[PBE+D4] ordered In0.5Ga0.5P [P3m1], neutral vacancy on the phosphorus sublattice (V_P) (site 1 of 6), 36-atom supercell, elemental reference states (remark: doubtful: it includes the strain energy of another functional's geometry): defect formation enthalpy ΔHf = 2.40 eV
[DFT-LDA] rock-salt MgSe [Fm-3m], neutral vacancy on the magnesium sublattice (V_Mg), 54-atom simulation cell, Se-rich chemical potentials (remark: doubtful: it includes the strain energy of another functional's geometry): defect formation enthalpy ΔHf = 1.80 eV
[GGA-PBEsol] BiSbTe3, neutral vacancy on the bismuth sublattice (V_Bi) in a sheet, 20-atom supercell, elemental reference states: defect formation enthalpy ΔHf = 2.08 eV
[SevenNet-0+D3(BJ) (machine-learned potential)] SiP2 [Pbam], neutral Si interstitial, 48-atom cell, P-rich: defect formation enthalpy ΔHf = 0.79 eV
[GGA-PBE] shandite Sn2Co3S2, neutral vacancy on the sulfur sublattice (V_S), 28-atom supercell, elemental reference states: defect formation enthalpy ΔHf = 2.30 eV
[MACE-MPA-0+D3(BJ) (machine-learned potential)] ordered Sn0.5Si0.5O2 [P2], neutral vacancy on the oxygen sublattice (V_O) (site 4 of 6), 36-atom supercell, elemental reference states: defect formation enthalpy ΔHf = 2.72 eV
[PET-OMat-S (machine-learned potential)] Mn2SSe [R-3m], neutral Se vacancy, 28-atom cell, from the pure elements: defect formation enthalpy ΔHf = 2.35 eV
[SCAN] ordered GeSb2Se1.5Te2.5, neutral vacancy on the antimony sublattice (V_Sb) (site 2 of 4) in a sheet, 28-atom supercell, elemental reference states (remark: doubtful: it includes the strain energy of another functional's geometry): defect formation enthalpy ΔHf = 0.84 eV
[GGA-PBE] ordered Ta0.5Nb0.5P [Imm2], neutral tantalum-on-niobium antisite defect (Ta_Nb), 36-atom supercell, elemental reference states (remark: doubtful: it includes the strain energy of another functional's geometry): defect formation enthalpy ΔHf = 0.17 eV
[GGA-PBEsol] Ta2NbWAl12 [Pmmm], neutral Al vacancy (site 6 of 6), 32-atom cell, from the pure elements: defect formation enthalpy ΔHf = 2.11 eV
[EAM (force field)] Mg [R-3m], neutral single vacancy (V_Mg) (site 1 of 2), 27-atom supercell, elemental reference states: defect formation enthalpy ΔHf = 0.93 eV
[rev-vdW-DF2] cuprite Cu2O, neutral oxygen self-interstitial (O_i), 24-atom simulation cell, Cu-rich chemical potentials (remark: doubtful: it includes the strain energy of another functional's geometry): defect formation enthalpy ΔHf = 1.38 eV
[SevenNet-l3i5 (machine-learned potential)] MoNbSe4 [P-6m2], neutral vacancy on the niobium sublattice (V_Nb), 24-atom supercell, elemental reference states (remark: doubtful: it includes the strain energy of another functional's geometry): defect formation enthalpy ΔHf = 3.83 eV
[TPSS] IrWO4 [Cmmm], neutral hydrogen in an interstitial position (H_i), 24-atom supercell, elemental reference states (remark: doubtful: it includes the strain energy of another functional's geometry): defect formation enthalpy ΔHf = 0.96 eV
[DFT-LDA] L-SbOF, neutral vacancy on the oxygen sublattice (V_O), 24-atom supercell, elemental reference states (remark: doubtful: it includes the strain energy of another functional's geometry): defect formation enthalpy ΔHf = 4.43 eV
[GGA-PBEsol] NbWV2O8 [Cmm2], neutral V vacancy (site 1 of 2), 24-atom cell, from the pure elements (remark: doubtful): defect formation enthalpy ΔHf = 3.17 eV
[GGA-PBEsol] beta-Si3N4 [P63/m], neutral vacancy on the silicon sublattice (V_Si), 28-atom simulation cell, N-rich chemical potentials: defect formation enthalpy ΔHf = 9.09 eV
[vdW-DF-C09] δ-MoN [P63mc], neutral Mo vacancy (site 1 of 2), 32-atom cell, N-rich (remark: doubtful: it includes the strain energy of another functional's geometry): defect formation enthalpy ΔHf = -0.01 eV
[PET-MAD-S 1.6 (machine-learned potential)] Sc2Sr2CAs2 [P-6m2], neutral vacancy on the scandium sublattice (V_Sc) (6-fold site), 28-atom supercell, elemental reference states: defect formation enthalpy ΔHf = 4.45 eV
[PET-OMat-S (machine-learned potential)] LiF [Fm-3m], neutral F interstitial, 32-atom cell, Li-rich: defect formation enthalpy ΔHf = 7.57 eV
[r²SCAN] ordered Sn0.125Ge0.125Si0.75 [R3m], neutral vacancy on the tin sublattice (V_Sn), 32-atom supercell, elemental reference states: defect formation enthalpy ΔHf = 3.38 eV
[GGA-PBE] CuSr2AsO6 [Fm-3m], neutral oxygen self-interstitial (O_i), 40-atom supercell, elemental reference states (remark: doubtful: it includes the strain energy of another functional's geometry): defect formation enthalpy ΔHf = 3.29 eV
[SCAN] PtSnS4 [Imma], neutral tin-on-platinum antisite defect (Sn_Pt), 24-atom supercell, elemental reference states (remark: doubtful: it includes the strain energy of another functional's geometry): defect formation enthalpy ΔHf = 0.19 eV
[SevenNet-l3i5 (machine-learned potential)] ZrTi3Si8 [Cm], neutral Si vacancy (site 1 of 6), 24-atom cell, from the pure elements: defect formation enthalpy ΔHf = 1.04 eV